Computed values

Compound  Symmetry  Case  Theory  Remark  Result
fluorinated monoclinic HfO2(001), with 7.6 bridging F per nm², then modified (added HF: 0.9 per nm²)  -  recoil ejection of HfF3 from the surface, kick along the outward normal to the group HfF3 as a whole with ligands that it shared with its neighbours, which has 4 Hf-O and 2 F-Hf bonds to the surface and whose Hf lies 1.74 Å below the highest atom, 1.06 nm² cell at 0 K, one trajectory after a recoil of 11.89 eV, the departing fragment being the kicked atoms with any ligands that hung on them, less any that have broken away  r2SCAN molecular dynamics  may be off, as the trajectory didn't conserve energy well  greatest force pulling the departing fragment back 5.10 eV/Å; rise of the departing fragment at the greatest force 0.49 Å
Ga_As substitutional defect near the Al₂O₃/In₀.₅Ga₀.₅As(110) interface  -  9.1 Å into the In0.5Ga0.5As from interface 2, the lower (110) face of In0.5Ga0.5As against Al2O3, at a site bonded to 2 Ga + 2 In  HSE06  one site in one model; this method missed its lab check  effective correlation energy U (charge +1) 0.15 eV; effective correlation energy U (charge 0) 0.52 eV; effective correlation energy U (charge -1) 0.09 eV
a-Al₂O₃/a-InGa₃Zn₂O₈ stack  -  Zn atom (bonded to 4 O at 1.88 to 2.22 Å; 2.3 Å from the defect's centre; 1.5 Å into the amorphous InGa3Zn2O8 from the interface) at interstitial H (charge +1; 0.9 Å into the amorphous InGa3Zn2O8 from the interface) in a stack  PBEsol ΔSCF on HSE06 geometries  atoms' shifts narrowly missed their lab check; one small model of the interface  core-level Zn 2p binding-energy shift (relative to the mean line inside the amorphous InGa3Zn2O8 without the defect) 0.95 eV; initial-state part of the Zn 2p shift (relative to the mean line inside the amorphous InGa3Zn2O8 without the defect) 0.82 eV; final-state (screening) part of the Zn 2p shift (relative to the mean line inside the amorphous InGa3Zn2O8 without the defect) 0.13 eV
phosphorus-doped oxide (PSG) with 1 P per 8 Si (Si₃₂P₄O₇₄ cell)  -  reaction P-O + HBr → P-Br + H-O of one molecule with one P-O bond, at one 1.56 Å bond picked as typical, with the attacked P bonded to 4 O, and the leaving O to 1 P and 1 Si at an angle of 127° to the bond, with the molecule beside it, before it reacts  r2SCAN+rVV10  the glass is a bond-switching model  distance from the attacked P to the leaving O 1.56 Å; distance from the attacked P to the molecule's Br 5.83 Å; distance from the molecule's Br to the transferred H 1.42 Å; distance from the leaving O to the transferred H 6.08 Å
3C-SiC  F4̄3m, cubic  F-on-C substitution (F_C), charge +2, 1 unpaired electron, no free-carrier scattering, 1e20 defects/cm³  HSE06 (partly with r2SCAN force constants) + T-matrix and Boltzmann transport  the same calculation in r2SCAN missed its lab check on dopants that give free carriers; the defect's scattering is probably a little low; leaves out scattering by the defect's spin or reorientation; may not be converged in the phonon mesh; from a small supercell, whose images affect the defect strongly; rough, as an atom is too loosely held to be harmonic  lattice thermal conductivity at 300 K (with only the defect's force-constant change) 179 W/(m K)
grain boundary diffusion of H in bcc Nb along the Σ3(112)[11̄0] symmetric tilt boundary  -  -  RPBE  the same calculation in r2SCAN missed its lab check  migration barrier of the interstitial H (along [1-10]) 0.16 eV; migration barrier of the interstitial H (along [11-1]) 0.18 eV
AlN  -  defect pair of a Zn-on-Al substitution and a Si-on-Al substitution (Zn_Al–Si_Al), charge +1, spin 1/2, about C1 symmetry, nucleus: Al with 4 N at 1.86 to 1.92 Å, 1.9 Å from the atom with the most spin  PBEsol on HSE06 geometries  -  quadrupole coupling eQVzz/h of ²⁷Al -4.10 MHz; net spin on the atom (in its Voronoi cell) 0.001 electrons
decomposition of surface-bound MoCl₅ to surface-bound MoCl₄ and Cl on Mo(321) with 16.2 coadsorbed B atoms per nm²  -  1.11 nm² cell  harmonic transition-state theory on rev-vdW-DF2  this method missed its lab check on clean surfaces' barriers; it may split as it lands; the search may have missed a lower arrangement of the layer; may be too fast, as any rise to the separated fragments isn't counted  log10 of the forward rate constant in s⁻¹ (200 °C) 10.6; log10 of the forward rate constant in s⁻¹ (300 °C) 11.0; log10 of the forward rate constant in s⁻¹ (400 °C) 11.3
MoSi₂  I4/mmm, tetragonal  Ir interstitial migration  optB86b-vdW on r2SCAN geometries  not checked against measurements  migration barrier (within the (001) plane) 3.13 eV; upper bound on the migration barrier (in all three dimensions) 3.59 eV
the gas-phase ligand exchange Mo(CH2CHCH2)Cp(CO)2 + Al(C2H5)3 → Mo(C2H5)Cp(CO)2 + Al(CH2CHCH2)(C2H5)2  -  -  r2SCAN-D4//ωB97X-D3(BJ)  not checked against measurements  activation enthalpy at 298 K (from separated reactants, singlet path) 97.6 kJ/mol
product-side complex of the gas-phase protolysis Ti(CH₃CH(CH₃)O)4 + HI = Ti(CH₃CH(CH₃)O)3I + CH₃CH(CH₃)OH  -  singlet  PW6B95-D3(BJ)//ωB97X-D3(BJ)  not checked against measurements  enthalpy at 298 K relative to the separated reactants -72.5 kJ/mol
Ti5Si3  P63/mcm  dissolved V, rich limits set by the pure elements or spontaneous vacancies, ignoring other compounds  PBEsol on r2SCAN geometries  the same calculation in r2SCAN missed its lab check  equilibrium activation energy of diffusion by Ti vacancies, from its most stable site (Ti-rich) 6.06 eV; equilibrium activation energy of diffusion by Ti vacancies, from its most stable site (Si-rich) 4.72 eV